Computed values

crystal  system  method  remark  result
aqueous cleavage of the Sn-O bond of Sn(OH)3-OGa(OH)2(H2O) (a cluster model of an oxide of In, Ga, Zn or Sn, such as IGZO or ITO) by H3PO4  3 additional explicit waters, etchant concentration 1 mol/L, via initial coordination of the entering group to the metal  ωB97M-V/SMD//B3LYP-D4  this method missed its lab check; includes the metal's uptake of water; the metal may hold too few waters; forms with a further bridge, which can be much lower, were left out  G<sub>rel</sub> of intermediate 3 (bond intact, new non-H2O ligand on metal, zero at separated reactants, 25 °C) -84.6 kJ/mol; ΔG(separated reactants → product complex) at 25 °C -34.9 kJ/mol
surface reaction CHNH<sub>2</sub>_ads → CHNH_ads + H_ads on NiSi(111), Ni/Si termination  -  rev-vdW-DF2  this method missed its lab check  intrinsic activation energy of the surface step, from the adsorbed reactant 1.00 eV